1. oxidation of the Si-Si bond in the SiGe cluster model SiH2(OH)-Si(SiH3)(GeH3)2 by aqueous H2O2, with 3 extra water molecules treated explicitly, 1 mol L⁻¹ etchant, oxidation via a multistep mechanism: ωB97M-V/SMD//B3LYP-D4 (remark: this method missed its lab check) electronic energy of the post-reactive complex measured from the reactants at infinite separation -546.6 kJ mol⁻¹
2. gaseous CuCl2⁺, singlet, rearranged, cation of: copper dichloride: ωB97X-D3(BJ) net Hirshfeld charge on the Cu atom 0.66 e, Hirshfeld atomic charge of each Cl 0.17 e
3. non-crystalline In-Zn oxide of metal composition In:Zn = 1:2, O atom (bonded to 1 In and 3 Zn; 3.41 Å from the defect) at interstitial H (charge +1; as a hydroxyl; nearest metals Zn at 2.3 Å, In at 2.6 Å, In at 2.8 Å, In at 2.9 Å and Zn at 3.2 Å): LAK on r2SCAN geometries (remark: such values missed their lab check; a learned potential made the glass) ¹⁷O NMR quadrupolar coupling parameter C_Q -4.13 MHz
4. Be-doped rock-salt MgO (4 Be replacing Mg in 16 formula units), one quasi-random cell, (111) film clamped to the lattice of VN, space group P1, pseudocubic axes a ≤ b ≤ c: PBEsol on r2SCAN+rVV10 geometries (remark: this method missed its lab check; for one orientation of the dopants) electronic dielectric constant along a 3.17, electronic dielectric constant ε∞ along b 3.16, ε∞ (E ∥ c) 3.18
5. isolated slab with 6 metal-atom layers built from bulk ferroelectric Pca21 Hf0.5Zr0.5O2 in the (100) orientation, polar axis c, Hf and Zr in alternate planes, with 1 × (3 O replaced by 2 N) on each face per 26 Å² cell: LDA on r2SCAN+rVV10 geometries (remark: not checked against measurements) surface energy σ (mean of both faces, relative to the crystal and free NH3 and H2O at 0 K) 5.24 J/m2, total energy referenced to the monoclinic (P21/c) bulk crystal and isolated NH3 and H2O at T = 0 K 1434.1 meV per cation, polymorph energy of the bulk from which the slab was cut, measured from the monoclinic (P21/c) bulk 43.3 meV per cation, substitution energy relative to the bare film per 3 O replaced with 2 N, with NH3 as reactant and H2O as product (negative if favourable) 5.445 eV, vacuum-level shift on going from the negatively to the positively polarised face -0.24 eV
6. gas-phase ion-pair formation e⁻ + Pd(allyl)H → PdH⁻ + allyl⁺ + e⁻: PBE0-D3(BJ)//ωB97X-D3(BJ) (remark: not checked against measurements) thermochemical threshold at 0 K 9.10 eV
7. bulk solid LiF in Fm-3m, etch reaction LiF(s) + CH3OH(g) → Li(OCH3)(g) + HF(g): r2SCAN+rVV10 overall reaction energy per atom removed 3.74 eV
8. α-TeO2 in P41212, interstitial Zn: r2SCAN with HSE06 band edges (remark: a further charge may be stable; a lower state may be missing) q_max (stable charge states) 2 e, lowest thermodynamically stable charge state 0.00 e
9. perovskite-type CaTiO3 incorporating 2 H in the interstices and 1 vacancy on the Ca sublattice per 8 formula units, lowest-energy configuration found, zero stress, space group P1, pseudocubic axes with a ≤ b ≤ c: LDA (remark: not checked against measurements; the cell is polar, so this may be a frozen ferroelectric's response; includes local shifts around the defects) ionic polarization P_ion (nominal charges) 14.3 μC/cm²
10. elementary step COOH* + * → CO* + OH* on Al-terminated Al3Ti(110): rev-vdW-DF2 (remark: this method missed its lab check) activation energy from the adsorbed reactant 0.30 eV
11. bare (001) surface of the monoclinic polymorph of HfO2, ordered monolayer of the thiol C11H24OS (R-SH → RS* + H*, R = 11-hydroxyundecyl, H* on a surface anion), packing density 2.53 molecules/nm², 2 per supercell: rev-vdW-DF2 (remark: not checked against measurements; includes a rearrangement of the surface) ΔE_rxn per molecule (vs uncoated surface + gas, negative if favourable) -2.40 eV, monolayer formation energy per unit area from the uncoated surface and the gas (negative if favourable) -6.1 eV/nm²
12. m-ZrO2, F_{i}, q = -1: r2SCAN (remark: such values missed their lab check) average change in oxygen 1s binding energy from its perfect-crystal value for 2 atoms 3.1 Å from the defect center (initial-state approximation) -0.11 eV, initial-state O 1s BE shift vs. pristine bulk (one atom, 4.1 Å from defect center) -0.24 eV
13. Al_Ni at the 35.4° Σ27 (1 -4 1)/(-11 -4 5) asymmetric GB in NiAl (CsCl structure), lowest-energy candidate structure, antisites per unit area: 1.92 nm⁻²: r2SCAN + Landauer transport (remark: this method missed its lab check on pure metals' clean boundaries; includes any change in the boundary's own structure) segregation-induced change in GB specific resistance -0.018 fΩ m²
14. gas-phase reaction Al2(N(CH3)2)6 → 2 Al(N(CH3)2)3: RPBE//PBE0-D3(BJ) (remark: not checked against measurements) dissociation enthalpy ΔH_diss at 298 K 72.9 kJ mol⁻¹
15. step from cyclo[C(C(C)(CH3))CHCC(CH2)CHCH]* and O* (initial state) to cyclo[C(C(C)(CH3))CCC(CH2)CHCH]* and OH* (final state) on the Ru(0001) facet: optB88-vdW//rev-vdW-DF2 (remark: the same calculation in rev-vdW-DF2 missed its lab check; the barrier may be too low, as DFT didn't follow the whole path) transition-state energy relative to the separately adsorbed reactants 1.81 eV
16. single Ru adatom on one layer of pseudomorphic Pd on Cu(111): r2SCAN+rVV10 (remark: this method missed its lab check on metal adatoms; a lower site may have been missed; the added element's arrangement is assumed; one such structure, met by chance) adsorption energy of the atom from vacuum, after it has incorporated into or reconstructed the surface -4.741 eV
17. non-crystalline Ga-Zn oxide of metal composition Ga:Zn = 1:2, O atom (bonded to 1 Ga and 3 Zn; 3.43 Å from the defect) at an O vacancy (charge 0; the missing O was bonded to 1 Ga and 2 Zn; nearest metals Ga at 1.5 Å, Zn at 1.6 Å, Zn at 2.0 Å, Ga at 3.1 Å and Zn at 3.6 Å): r2SCAN (remark: not checked against measurements; a learned potential made the glass; with the core hole its sign may differ) initial-state contribution to the O 1s binding energy shift from the average over O atoms in the defect-free film 0.30 eV, initial-state contribution to the O 1s binding energy shift, referenced to the same atom with no defect present 0.15 eV
18. non-crystalline In-Zn oxide of metal composition In:Zn = 1:3, O atom (bonded to 3 In; to 4 In without the defect; 2.87 Å from the defect) at an O vacancy (charge 0; the missing O was bonded to 2 In and 2 Zn; nearest metals Zn at 1.6 Å, In at 2.0 Å, Zn at 2.2 Å, In at 2.6 Å and Zn at 2.7 Å): r2SCAN (remark: not checked against measurements; a learned potential made the glass; it may ionize in a larger cell; with the core hole its sign may differ) initial-state contribution to the O 1s binding energy shift from the average over O atoms in the defect-free film 0.01 eV, initial-state contribution to the O 1s binding energy shift, referenced to the same atom with no defect present -0.02 eV
19. amorphous Si3N4 with surface densities of 4.3 NH2 and 4.3 NH per nm², reaction N-H* + Mo(NtBu)2(NMe2)2 → N-Mo(NtBu)2(NMe2)* + HNMe2 (Mo(NtBu)2(NMe2)2 = bis(tert-butylimido)bis(dimethylamido)molybdenum) at a full inhibitor layer of butanal (bound by butanal → C4H8O*; 0.9 per nm²), surface cell area 1.16 nm²: r2SCAN+rVV10 (remark: not checked against measurements; crowded by its periodic images; its edge-sharing tetrahedra may be unusually reactive; one patch of a glass that a learned potential made; the slab has a lower form) activation energy from the adsorbed state 0.87 eV
20. dissociation of adsorbed SiCl3N(CH3)2 into SiCl2N(CH3)2* and Cl* on Si-terminated NbSi2(10-12): RPBE//rev-vdW-DF2 (remark: the reactant is unbound in this method, so this means little) activation energy from the adsorbed reactant 0.91 eV
21. aqueous half-reaction [Ru(OH)3(H2O)3] + H⁺ + e⁻ ⇌ [Ru(OH)2(H2O)4]: PBE0-D3(BJ)/SMD//B3LYP-D4 with 12 explicit outer waters (remark: the method's mean absolute error on like measurements is 0.19 V) E° vs SHE -0.25 V
22. Si27C18O45H54 model of organosilicate glass (SiCOH) with a methyl-to-silicon ratio of 2:3, reaction Si-O + HBr → Si-Br + H-O of one molecule with one Si-O bond, one bond chosen as representative, 1.62 Å long, coordination 4 O at the attacked Si and 2 Si at the leaving O, angle at that O 139°: PBE0-D3(BJ) on r2SCAN+rVV10 geometries (remark: not checked against measurements; the glass is a bond-switching model) pre-reactive complex energy relative to the separated reactants (free molecule and empty glass) -0.41 eV
23. ZrCl4 on hydroxylated wz-ZnO(0001) with 5.6 nm⁻² bridging OH, undissociated, 0.92 molecules/nm²: RPBE-D3//r2SCAN+rVV10 (remark: not checked against measurements; the slab has an unscreened polarization field; a bond of the surface opens) E_slab+ads − E_slab − E_ads,free -3.55 eV
24. aqueous Ge-O scission with NH3 as the etching species (Ge(OH)3-OSiH3 cluster for SiGe oxide), 3 additional explicit water molecules, 1 M etchant, associative mechanism: ωB97M-V/SMD//B3LYP-D4 (remark: this method missed its lab check; the change with temperature is unreliable) maximum Gibbs energy rise from the reactants or any minimum to a later transition state at 80 °C 79.9 kJ mol⁻¹, log₁₀(k_TST/s⁻¹) per bond (80 °C, [etchant] = 1 M) 1.1